- Zr3N (P-31c): r²SCAN volume 18.4 Å³/atom
- La3TiPd12 (P4/mmm), neutral La vacancy (site 2 of 2), 32-atom cell: PBEsol density of states within about 0.4 eV of the Fermi level 0.537 states/eV per atom
- rhombohedral perovskite BiAlO3, Ta-for-Al substitution, 1 in 8: HSE06 theoretical widest gap near the Fermi level 2.317 eV
- YZrHCl (R3m), (11-20) surface, 7.0 Å film: WC ionization potential 2.90 eV
- Ta3Nb5P8 (P1), neutral Nb vacancy (site 1 of 3), 32-atom cell, from the pure elements: r²SCAN formation energy 4.78 eV
- CsLiFeS2 (Cmme), Br-for-S substitution, 1 in 12: r2SCAN+rVV10 net spin moment of the cell 23 μB, largest spin moment on one atom 3.372 μB
- Zr3O (R-3c), H-for-O substitution, 1 in 8: rSCAN (remark: doubtful: it includes the strain energy of another functional's geometry) substitution energy 5.54 eV
- ordered Hf0.8Zr0.2C (110) surface (I4/m), 5.2 Å film: HSEsol density of states within about 0.2 eV of the Fermi level 0.072 states/eV per atom
- Al3As2Sb (Pm), neutral As vacancy (site 1 of 4), 48-atom cell: r2SCAN+D3(BJ)-ATM (remark: doubtful) net spin moment of the cell 0.500 μB, largest spin moment on one atom 0.064 μB
- SnSe3 (100) surface (P2_1/m), 11.1 Å film: HSE06 ionization potential 4.94 eV
- RuIr3 (110) surface (P4/mmm), 9.5 Å film: HISS theoretical band gap 0.00 eV
- Be12Au (I4/mmm), Cd-for-Au substitution, 1 in 4: PBEsol density of states within about 0.4 eV of the Fermi level 0.251 states/eV per atom
- CsCl-type cobalt monosilicide, Zn-for-Si substitution, 1 in 16: PBEsol (remark: doubtful) substitution energy -0.07 eV
- Sn4PSe3 (I4/mmm): PBEsol elastic constant C33 129.3 GPa, elastic constant C44 14.87 GPa, Poisson's ratio (Hill average) 0.308, longitudinal speed of sound in a polycrystal 3.940 km/s, transverse speed of sound in a polycrystal 2.076 km/s, elastic Debye temperature 236.8 K
- Pt5Ag3 (Cmmm), neutral Pt vacancy defect (site 3 of 3), 32-atom cell, Pt-rich: r²SCAN formation energy 1.00 eV
- Ti5VC3 (Cmmm), neutral Ti vacancy defect (site 3 of 4), 36-atom cell, from the pure elements: PBEsol formation energy 5.05 eV